[GGA-PBEsol] ordered Hf₀.₅Zr₀.₅O₂ [Pmmn, #59]: enthalpy of formation = -3.59 eV/atom
[GGA-PBE] In2 N1 P1 [P3m1, #156]: enthalpy of formation = 0.09 eV/atom
[LDA] Ta1 W1 [I4₁/amd, #141] (remark: doubtful: it includes the strain energy of another functional's geometry): enthalpy of formation = -0.05 eV/atom
[MS2] Cd1 Cl1 Ga1 S2 [P2/m, #10] (remark: doubtful: it includes the strain energy of another functional's geometry): enthalpy of formation = -0.58 eV/atom